* AsGaIn2N2(11-20) surface (#156), d_slab = 5.4 Å: PBEsol electron affinity (EA) 4.60 eV
* cubic AlP(110) surface, d_slab = 9.7 Å: PBE electron affinity (EA) 4.66 eV
* AsPSnZn(010) surface (#9), d_slab = 4.1 Å: WC electron affinity (EA) 4.15 eV
* BaSrO2 (P4/mmm), (110) surface, 13.6 Å film: HSE06@PBE electron affinity (EA) 0.99 eV